Computed values

| Compound | Symmetry | System | Functional | Result | lab value |
|---|---|---|---|---|---|
| gamma′-Fe4N | Pm-3m | - | r2SCAN+rVV10 | N(E) within ~0.4 eV of E_F 0.670 states/eV per atom; spin polarization near E_F -74.34 %; largest single-site spin moment (m_max) 3.062 μ_B | ordered moment 2.01 μB (γ', for Fe, Fe(II) face-centre site, neutron or hyperfine field) |
| N5 Nb1 Ta4 | P6̄m2 | point defect Mo_Nb, 1 in 4 | r2SCAN | N(E) within ~0.4 eV of E_F 0.065 states/eV per atom | - |
| Hf1 N5 Ti4 | R3̄m | - | r2SCAN+D3(BJ) | N(E) within ~0.4 eV of E_F 0.379 states/eV per atom | - |
| NbW2MoSe8 | Pmm2 | neutral W vacancy (site 2 of 2), 24-atom cell | r2SCAN+rVV10 | N(E) within ~0.4 eV of E_F 0.588 states/eV per atom | - |